Ba2Zn4InAl3 (space group P-4m2) | r²SCAN | Im ε_inter at ħω = 3 eV: 14 | Im ε_inter at ħω = 5 eV: 4.5
Ba2PdAg3Sn4 (space group P-4m2) | r²SCAN | Im ε_inter at ħω = 0.5 eV: 51 | Im ε_inter at ħω = 0.75 eV: 33 | Im ε_inter at ħω = 1 eV: 34 | Im ε_inter at ħω = 1.25 eV: 18 | Im ε_inter at ħω = 1.5 eV: 16 | Im ε_inter at ħω = 2 eV: 8.0
BaRhPdAs2 (space group I-4m2) | r²SCAN | Im ε_inter at ħω = 0.5 eV: 36 | Im ε_inter at ħω = 0.75 eV: 30 | Im ε_inter at ħω = 1 eV: 17 | Im ε_inter at ħω = 1.25 eV: 9.8 | Im ε_inter at ħω = 1.5 eV: 6.5 | Im ε_inter at ħω = 2 eV: 6.4
AgAu2Zn2 (space group P4/mbm) | r²SCAN | Im ε_inter at ħω = 3 eV: 8.1 | Im ε_inter at ħω = 5 eV: 3.4
Ca3AuZn2 (space group P4/mmm) | r²SCAN | Im ε_inter at ħω = 3 eV: 6.5 | Im ε_inter at ħω = 5 eV: 4.9
Hf2Ni2P3 (space group C2/m) | r²SCAN | Im ε_inter at ħω = 0.5 eV: 55 | Im ε_inter at ħω = 0.75 eV: 43 | Im ε_inter at ħω = 1 eV: 33 | Im ε_inter at ħω = 1.25 eV: 29 | Im ε_inter at ħω = 1.5 eV: 24 | Im ε_inter at ħω = 2 eV: 16
Ba2PdSe (space group Cmcm) | r2SCAN+rVV10 | Im ε_inter at ħω = 3 eV: 5.0 | Im ε_inter at ħω = 5 eV: 4.0
ScHfGe4 (space group Amm2) | r²SCAN | Im ε_inter at ħω = 3 eV: 19 | Im ε_inter at ħω = 5 eV: 13
Ti2Pt2Cu2InAl (space group P-4m2) | r²SCAN | Im ε_inter at ħω = 0.5 eV: 1.7 | Im ε_inter at ħω = 0.75 eV: 3.0 | Im ε_inter at ħω = 1 eV: 35 | Im ε_inter at ħω = 1.25 eV: 43 | Im ε_inter at ħω = 1.5 eV: 31 | Im ε_inter at ħω = 2 eV: 19
La3Pt4Ga4 (space group Immm) | r²SCAN | Im ε_inter at ħω = 3 eV: 14 | Im ε_inter at ħω = 5 eV: 7.4
SrZn2GaSi (space group I4mm) | r²SCAN | Im ε_inter at ħω = 3 eV: 20 | Im ε_inter at ħω = 5 eV: 6.4
La2ZnAl (space group Pmm2) | r²SCAN | Im ε_inter at ħω = 0.5 eV: 57 | Im ε_inter at ħω = 0.75 eV: 38 | Im ε_inter at ħω = 1 eV: 37 | Im ε_inter at ħω = 1.25 eV: 42 | Im ε_inter at ħω = 1.5 eV: 37 | Im ε_inter at ħω = 2 eV: 24
PaCuP2 (space group I4/mmm) | r²SCAN | Im ε_inter at ħω = 0.5 eV: 55 | Im ε_inter at ħω = 0.75 eV: 27 | Im ε_inter at ħω = 1 eV: 22 | Im ε_inter at ħω = 1.25 eV: 16 | Im ε_inter at ħω = 1.5 eV: 18 | Im ε_inter at ħω = 2 eV: 22
La2GaBi4 (space group P-4m2) | r2SCAN+rVV10 | Im ε_inter at ħω = 3 eV: 18 | Im ε_inter at ħω = 5 eV: 7.5
Nb2MoCo (space group P4/mmm) | r²SCAN | Im ε_inter at ħω = 0.5 eV: 51 | Im ε_inter at ħω = 0.75 eV: 40 | Im ε_inter at ħω = 1 eV: 31 | Im ε_inter at ħω = 1.25 eV: 35 | Im ε_inter at ħω = 1.5 eV: 37 | Im ε_inter at ħω = 2 eV: 41
ScPd2Zn (space group I4/mmm) | r²SCAN | Im ε_inter at ħω = 0.5 eV: 17 | Im ε_inter at ħω = 0.75 eV: 21 | Im ε_inter at ħω = 1 eV: 31 | Im ε_inter at ħω = 1.25 eV: 32 | Im ε_inter at ħω = 1.5 eV: 21 | Im ε_inter at ħω = 2 eV: 17
Ti3ON3 (space group I-43m) | r²SCAN | Im ε_inter at ħω = 0.5 eV: 55 | Im ε_inter at ħω = 0.75 eV: 19 | Im ε_inter at ħω = 1 eV: 13 | Im ε_inter at ħω = 1.25 eV: 6.9 | Im ε_inter at ħω = 1.5 eV: 3.8 | Im ε_inter at ħω = 2 eV: 1.7
Pd4Ag3Sn (space group I4/mmm) | r²SCAN | Im ε_inter at ħω = 0.5 eV: 47 | Im ε_inter at ħω = 0.75 eV: 42 | Im ε_inter at ħω = 1 eV: 25 | Im ε_inter at ħω = 1.25 eV: 19 | Im ε_inter at ħω = 1.5 eV: 18 | Im ε_inter at ħω = 2 eV: 14
TiTaFe2 (space group Fm-3m) | r²SCAN | Im ε_inter at ħω = 3 eV: 21 | Im ε_inter at ħω = 5 eV: 14
Pd5CdP (space group P4/mmm) | r²SCAN | Im ε_inter at ħω = 0.5 eV: 42 | Im ε_inter at ħω = 0.75 eV: 43 | Im ε_inter at ħω = 1 eV: 37 | Im ε_inter at ħω = 1.25 eV: 28 | Im ε_inter at ħω = 1.5 eV: 30 | Im ε_inter at ħω = 2 eV: 21
La2Ir2Ga3 (space group C2/m) | r²SCAN | Im ε_inter at ħω = 3 eV: 15 | Im ε_inter at ħω = 5 eV: 8.6
Nb3V3Sb2 (space group R32) | r²SCAN | Im ε_inter at ħω = 0.5 eV: 83 | Im ε_inter at ħω = 0.75 eV: 56 | Im ε_inter at ħω = 1 eV: 42 | Im ε_inter at ħω = 1.25 eV: 46 | Im ε_inter at ħω = 1.5 eV: 37 | Im ε_inter at ħω = 2 eV: 30
HfZrSnC (space group P-3m1) | r²SCAN | Im ε_inter at ħω = 0.5 eV: 21 | Im ε_inter at ħω = 0.75 eV: 27 | Im ε_inter at ħω = 1 eV: 23 | Im ε_inter at ħω = 1.25 eV: 18 | Im ε_inter at ħω = 1.5 eV: 17 | Im ε_inter at ħω = 2 eV: 16
Nb6InSn (space group Pm-3) | r²SCAN | Im ε_inter at ħω = 0.5 eV: 104 | Im ε_inter at ħω = 0.75 eV: 47 | Im ε_inter at ħω = 1 eV: 28 | Im ε_inter at ħω = 1.25 eV: 32 | Im ε_inter at ħω = 1.5 eV: 32 | Im ε_inter at ħω = 2 eV: 26
HfZrPt4Zn2 (space group P4/mmm) | r²SCAN | Im ε_inter at ħω = 3 eV: 17 | Im ε_inter at ħω = 5 eV: 11
RuIr3O8 (space group Immm) | r²SCAN | Im ε_inter at ħω = 3 eV: 2.9 | Im ε_inter at ħω = 5 eV: 5.4
Y3Se2S (space group Immm) | r²SCAN | Im ε_inter at ħω = 3 eV: 1.5 | Im ε_inter at ħω = 5 eV: 5.2
Ru5PtAl6 (space group Immm) | r²SCAN | Im ε_inter at ħω = 3 eV: 11 | Im ε_inter at ħω = 5 eV: 6.4
MgGa (space group C2/m) | r²SCAN | Im ε_inter at ħω = 3 eV: 9.4 | Im ε_inter at ħω = 5 eV: 2.0
Co8Zn (space group I4/mmm) | r²SCAN | Im ε_inter at ħω = 0.5 eV: 92 | Im ε_inter at ħω = 0.75 eV: 49 | Im ε_inter at ħω = 1 eV: 35 | Im ε_inter at ħω = 1.25 eV: 25 | Im ε_inter at ħω = 1.5 eV: 26 | Im ε_inter at ħω = 2 eV: 19
Ba3Ca3Ag4 (space group Amm2) | r²SCAN | Im ε_inter at ħω = 0.5 eV: 75 | Im ε_inter at ħω = 0.75 eV: 46 | Im ε_inter at ħω = 1 eV: 32 | Im ε_inter at ħω = 1.25 eV: 22 | Im ε_inter at ħω = 1.5 eV: 15 | Im ε_inter at ħω = 2 eV: 7.7
SmNi2Sb2 (space group P4/nmm) | r²SCAN | Im ε_inter at ħω = 3 eV: 11 | Im ε_inter at ħω = 5 eV: 8.4